DFT results

crystal, symmetry, functional, me* [m₀]
LaI2Br, Cmcm, r²SCAN+rVV10, 1.90